Calculated properties

Calculations on thermal ALD of Rh on Rh(111) from Rh(EtCp)(CO)2, then N2H4 (doses: 10 Pa for 2 s then 100 Pa for 10 s, with 5 s purges) with a mean-field microkinetic model on rev-vdW-DF2 (worse than guessing on published processes) (remark: this model missed its lab check; the model has no sink for the precursor's carbon, so any that stays limits growth; no growth of Rh, with solid C favoured; that may be false, as this functional puts deposition too far uphill) yield a net Rh growth per cycle (200 °C) of 0.0052 atoms/nm².